DFT results

Eu4SSe2Te in Cmmm, #65 by DFT (PBEsol) -> total magnetic moment per atom 3.48 μB/atom
intermetallic MoCuAl2 in P4/mmm, #123 by DFT (LDA) -> total magnetic moment per atom 0.00 μB/atom
intermetallic TiAu2 in I4/mmm, #139, uniaxial strain ε = +1.6% along [100] by DFT (PBEsol) -> total magnetic moment per atom 0.10 μB/atom
intermetallic VCo3Al2 in P4/mmm, #123 by MS2 -> total magnetic moment per atom 0.38 μB/atom
barium vanadium oxide (Ba2VO4) in I4/mmm, #139 by PBEsol+SOC -> total magnetic moment per atom 0.11 μB/atom
thallium vanadium fluoride (Tl2VF6) in Fm-3m, #225, uniaxial strain ε = +0.8% along [111] by DFT (PBEsol) -> total magnetic moment per atom 0.11 μB/atom
BaSrCu2Cr2As4 in C222 by DFT (r2SCAN) -> total magnetic moment per atom 0.60 μB/atom
intermetallic TaCo5 in Cmmm, #65 by DFT (LDA) -> total magnetic moment per atom 0.74 μB/atom
intermetallic ScCo2Hf in Fm-3m, #225 by hybrid DFT (HSE06) -> total magnetic moment per atom 0.28 μB/atom
titanium silver fluoride (TiAgF6) in P-1, #2, under biaxial strain of +1.5% in the (001) plane, other dimensions fixed by DFT (r2SCAN) -> total magnetic moment per atom 0.12 μB/atom
intermetallic Ni2CoIn3 in Cmmm, #65, at the lattice parameters of Ni2AuIn3 by HISS -> total magnetic moment per atom 0.36 μB/atom
intermetallic CoPd5 in P-62m, #189, under biaxial strain of +2.25% in the (10-10) plane, other dimensions fixed by DFT (PBEsol) -> total magnetic moment per atom 0.65 μB/atom
MnCo2Sn in Fm-3m, +3% uniaxial strain along [110] by hybrid DFT (HSE06) -> total magnetic moment per atom 1.90 μB/atom; vs experiment: unstrained MnCo2Sn (Fm-3m): saturation moment per atom = 1.27 μB
intermetallic MnNi3 in R-3m, #166 by hybrid DFT (HSE06) -> total magnetic moment per atom 1.47 μB/atom; vs experiment: MnNi3 (Cu3Au type, Pm-3m): saturation moment per atom = 1.1 μB (0 K, ordered state)
calcium vanadium oxide (Ca2VO3) in Immm, #71, uniaxial strain ε = -1.6% along [010] by DFT (PBEsol) -> total magnetic moment per atom 0.00 μB/atom
L12 Ni3Fe in Pm-3m, +2.4% biaxial strain in the (001) plane, other dimensions held by hybrid DFT (HSE06) -> total magnetic moment per atom 1.53 μB/atom; vs experiment: unstrained Ni3Fe (Cu3Au type, Pm-3m): saturation moment per atom = 1.2 μB (0 K, ordered state)
rhenium iron boride (ReFeB2) in Amm2, #38 by BLYP -> total magnetic moment per atom 0.41 μB/atom
intermetallic Hf2FeRh in P4/mmm, #123 by DFT (r2SCAN) -> total magnetic moment per atom 0.21 μB/atom
theta-MnN in I4/mmm, #139, uniaxial strain ∥ [110]: +3%, transverse dimensions constant by EV93 -> total magnetic moment per atom 0.00 μB/atom
hcp Co, [1-100]–[0001] shear strain: +4.5% by LDA (VWN) -> total magnetic moment per atom 1.54 μB/atom; vs experiment: unstrained Co (P63/mmc): saturation moment per atom = 1.72 μB (extrapolated to 0 K)
intermetallic YCo2Ni2Sn in Cmmm, #65 by DFT (LDA) -> total magnetic moment per atom 0.33 μB/atom
manganese zinc cobalt selenide (MnZn2CoSe4) in P-42m, #111, uniaxial strain ∥ [001]: +1.5%, transverse dimensions constant by DFT (r2SCAN) -> total magnetic moment per atom 1.00 μB/atom
intermetallic MoCo5 in P-62m, #189 by hybrid DFT (HSE06) -> total magnetic moment per atom 1.49 μB/atom
BaRhSbO6 in P312, #149 by mBJ -> total magnetic moment per atom 0.22 μB/atom
manganese hafnium fluoride (MnHfF6) in R-3, #148 by r2SCAN+rVV10 (remark: doubtful: it relaxed to a cell whose proportions differ from the given one's by over 8%) -> total magnetic moment per atom 0.62 μB/atom
intermetallic TaIrTiAl in F-43m, #216 by DFT (PBEsol) (remark: not the ground state) -> total magnetic moment per atom 0.59 μB/atom
PtNi2Co3 in P4/mmm by PBEsol+SOC -> total magnetic moment per atom 1.13 μB/atom
intermetallic Ti2Os in P-3m1, #164 by DFT (LDA) -> total magnetic moment per atom 0.00 μB/atom
MoMn3Ge2C2 in P3m1 by DFT (PBEsol) -> total magnetic moment per atom 0.57 μB/atom
tantalum manganese telluride (TaMnTe4) in P2/m, #10 by N12 -> total magnetic moment per atom 0.55 μB/atom
Sr2CoZnO2Se2 in P3m1, #156 by hybrid DFT (HSE06) (remark: not the ground state) -> total magnetic moment per atom 0.38 μB/atom
CuAl2-type FeGe2 by TM -> total magnetic moment per atom 0.44 μB/atom